We ran PBEsol on r2SCAN+rVV10 geometries on a free-standing (001) film of 6 cation layers cut from non-polar orthorhombic (Pbcn) Hf0.5Zr0.5O2 (indexed on a 5.0 × 5.7 × 5.2 Å cell, Hf and Zr in alternate planes, bare) (remark: not checked against measurements) and found that its γ_surf (mean of both faces) is 1.6 J/m^2, its energy above the bulk monoclinic (P21/c) polymorph is 614.4 meV per cation, its parent-crystal ΔE vs. bulk monoclinic (P21/c) is 146.6 meV per cation and its absolute vacuum-level difference between the two surfaces is 0.00 eV. When a free-standing (001) film of 6 cation layers cut from monoclinic (P21/c) ZrO2 (with 2 H2O taken up on each face per 27 Å² cell) is calculated with HSE06 on r2SCAN+rVV10 geometries (remark: the same calculation in r2SCAN+rVV10 missed its lab check), the γ_surf (mean of both faces, relative to the crystal and free H2O at 0 K) is 0.0 J/m^2 and the integral adsorption energy per H₂O, starting from the uncovered film (negative for exothermic uptake) is -1.219 eV. When a slab model of the monoclinic HfO₂ (011) surface (P21/c, free-standing, 8 cation layers) (37 Å² surface cell, 1 × (one O swapped for 2 Cl) on each of the top and bottom faces) is calculated with r2SCAN on r2SCAN+rVV10 geometries (remark: not checked against measurements), the γ_surf (mean of both faces, relative to the crystal and free HCl and H2O at 0 K) is 0.6 J/m^2, the E − E_ref (ref.: bulk monoclinic P21/c with isolated HCl and H₂O at 0 K) is 163.7 meV per cation, the E_sub per substitution of 2 Cl for one O on the pristine slab, using HCl and producing H₂O (negative when energetically favoured) is -2.766 eV and the absolute vacuum-level difference between the two surfaces is 0.00 eV. When a (101̄0)-oriented surface of hexagonal NbSi₂ (space group P6₄22, no. 181) (outer planes as cut: Si/Si2/Nb/Si2 at depths of 0.0/0.7/1.3/2.0 Å) is calculated with RPBE//rev-vdW-DF2 (remark: not checked against measurements), the γ_surf (at mid-range chemical potentials) is 2.0 J/m^2. When the (211) surface of CoSi2 (space group Fm-3m) is calculated with RPBE//rev-vdW-DF2 (remark: not checked against measurements), the γ_surf is 1.7 J/m^2. When the 7-cation-layer α-Al₂O₃(011̄2) slab (corundum, R3̄c) in vacuum (indexing cell: 4.8 × 4.8 × 13.0 Å, adsorbates: none) is calculated with r2SCAN on r2SCAN+rVV10 geometries (remark: not checked against measurements), the γ_surf (mean of both faces) is 2.4 J/m^2, the energy relative to the bulk α (corundum, R-3c) phase is 510.3 meV per cation and the absolute vacuum-level difference between the two surfaces is 1.90 eV.